TaMn2 (P63/mmc) was studied in vdW-DF3-opt2 (remark: in its own antiferromagnetic order), where its net magnetic moment equals 0.00 μB/atom.

Within r²SCAN+rVV10, Eu2O2(SO4) (C2/c) is found to have a net magnetic moment of 1.33 μB/atom.

Within RPBE, C15 ZrCr2 (Fd-3m) is found to have a net magnetic moment of 0.00 μB/atom.

Within revTPSS, L21 Ni2ZrAl is found to have a net magnetic moment of 0.00 μB/atom.